Calculated properties

According to r2SCAN+rVV10, a β-NaFeO2-type MgSiN2(0 1 0) slab has an E_surf of 2.35 J m⁻².
At the DD-r2SCANH level, full-Heusler AlVFe2 shows a calculated VBM–CBM gap of 0.38 eV.
According to DFT (r2SCAN), InCd3AsSe2S (space group Pmm2, No. 25) has a mass density of 5.33 g/cm3, a formation energy ΔE_cp relative to the most competing phases of 24 meV per atom and an atomisation energy per atom of 2.72 eV/atom.
According to r2SCAN+rVV10, TaTiBaNaO6 (space group R3m, No. 160) has a formation enthalpy of -3.18 eV/atom.